ordered Na0.5Li0.5AuGe (space group Imm2), neutral Na vacancy defect (Vac_Na), 24-atom cell, from the pure elements
functional: DFT-PBEsol
energy of formation: 1.68 eV

ordered W0.25Mo0.75S1.25Se0.75 (space group Pm)
functional: rev-vdW-DF2
remark: doubtful
electron effective mass m*: 0.66 m₀

HgCdSe2 (space group P3m1), (11-20) surface, 4.4 Å film
functional: HSEsol
electron affinity: 3.83 eV

rock-salt BaSe (space group Fm-3m), (110) surface, 4.7 Å film
functional: DFT-PBE
ionization potential: 4.26 eV
measured: BaSe (cubic, Fm-3m): ionisation energy 4.7 eV (298 K, photoelectric threshold)